(010) monoclinic AgSbS2 surface (space group P2/c, No. 13), 11.4 Å thick film
functional: MS1
CBM depth below vacuum: 3.60 eV

(100) orthorhombic Pb3O4 surface (space group Pbam, No. 55), 17.0 Å thick film
functional: DFT-r2SCAN
CBM depth below vacuum: 4.71 eV

LiOsF6 (space group R-3), (10-10) surface, 4.6 Å film
functional: DFT-HSE06
CBM depth below vacuum: 6.23 eV

(11-20) rhombohedral ordered Cd0.25Zn0.75Te surface (space group R3m, No. 160), 6.5 Å thick film
functional: HLE16
CBM depth below vacuum: 4.18 eV

(100) tetragonal Cs2TeCl4Br2 surface (space group I4/mmm, No. 139), 11.3 Å thick film
functional: DFT-HSE06
CBM depth below vacuum: 3.52 eV

(100) tetragonal CuAg2PS4 surface (space group I-4, No. 82), 11.1 Å thick film
functional: DFT-r2SCAN
CBM depth below vacuum: 3.95 eV

KTlCl4 (space group I41/a), (001) surface, 3.8 Å film
functional: mBEEF
CBM depth below vacuum: 4.74 eV

(11-20) rhombohedral ordered Cd0.8Hg0.2S0.8Se0.2 surface (space group R3m, No. 160), 6.2 Å thick film
functional: DFT-HSE06
CBM depth below vacuum: 3.92 eV

(110) cubic CoCaLiH6 surface (space group F-43m, No. 216), 4.7 Å thick film
functional: vdW-DF-C09
CBM depth below vacuum: 2.23 eV

(010) triclinic Pb7S5Se2 surface (space group P-1, No. 2), 8.5 Å thick film
functional: DFT-HSE06
CBM depth below vacuum: 3.64 eV

NbN (space group I41md), (110) surface, 6.1 Å film
functional: DFT-r2SCAN
CBM depth below vacuum: 2.63 eV

(110) orthorhombic ZnCaBaAs2 surface (space group Cmc2_1, No. 36), 4.2 Å thick film
functional: DFT-r2SCAN
CBM depth below vacuum: 1.76 eV